DFT results

non-crystalline In-Zn oxide of metal composition In:Zn = 1:5, Zn atom (bonded to 4 O; 2.68 Å from the defect) at interstitial H (charge +1; as a hydroxyl; nearest metals Zn at 2.3 Å, Zn at 2.4 Å, Zn at 2.6 Å, Zn at 2.7 Å and Zn at 2.8 Å) | r2SCAN (remark: such values missed their lab check; a learned potential made the glass; includes a lasting rearrangement of the glass; the sign means little, as η is near 1) | ⁶⁷Zn quadrupolar coupling constant C_Q 11.4 MHz | EFG tensor asymmetry 0.90
amorphous In-Ga-Zn oxide (In:Ga:Zn = 1:3:6), Zn atom (bonded to 4 O; 2.50 Å from the defect) at interstitial H (charge +1; as a hydroxyl; nearest metals Zn at 2.3 Å, Zn at 2.4 Å, Zn at 2.5 Å, Zn at 2.6 Å and In at 2.8 Å) | r2SCAN (remark: such values missed their lab check; a learned potential made the glass; includes a lasting rearrangement of the glass) | ⁶⁷Zn quadrupolar coupling constant C_Q -21.2 MHz | EFG tensor asymmetry 0.41
amorphous multicomponent oxide with In, Ga and Zn cations in a mole ratio of 2:1:3, Zn atom (bonded to 4 O; 2.78 Å from the defect) at an O vacancy holding one H (charge +1; as H on metal; the missing O was bonded to 3 In and 1 Zn; nearest metals In at 2.0 Å, Zn at 2.3 Å, In at 2.4 Å, In at 2.5 Å and Zn at 2.8 Å) | LAK on r2SCAN geometries (remark: such values missed their lab check; a learned potential made the glass) | ⁶⁷Zn quadrupolar coupling constant C_Q 21.5 MHz
non-crystalline Ga-Zn oxide of metal composition Ga:Zn = 1:2, Zn atom (bonded to 3 O; to 4 O without the defect; 2.11 Å from the defect) at an O vacancy holding one H (charge -1; as H on metal; the missing O was bonded to 1 Ga and 3 Zn; nearest metals Zn at 1.3 Å, Ga at 1.7 Å, Zn at 2.0 Å, Zn at 2.1 Å and Zn at 3.2 Å) | r2SCAN (remark: such values missed their lab check; a learned potential made the glass; it may ionize in a larger cell; metals trap two of the electrons, and in HSE06 such forms are almost never as stable as charge +1) | ⁶⁷Zn quadrupolar coupling constant C_Q 42.7 MHz | EFG tensor asymmetry 0.79